Calculated properties

Task: estimate the DFT (r2SCAN) result for HgSnS [Pmn21] (remark: without LO-TO splitting).
Answer: ω_max(Γ) 271 cm^-1

Q: What does PET-OMAD-S (machine-learned potential) give for Ca2OTe [P4/nmm]?
A: The volume per atom is 22.2 Å³/atom.

Q: What does hybrid DFT (HSE06) give for In4Ga3P3As4 [R3m] ([0001] axis strained uniaxially by -3%)?
A: The calculated lowest direct band-gap energy E_dir is 0.815 eV, the strain energy is 8.787 meV/atom and the stress along the uniaxial loading direction (positive for tension) is -3.739 GPa.

Task: estimate the DFT (r2SCAN) result for ordered In0.75Ga0.25As0.5Sb0.5 [Cm].
Answer: average nearest-neighbor distance around As (CN = 4) 2.648 Å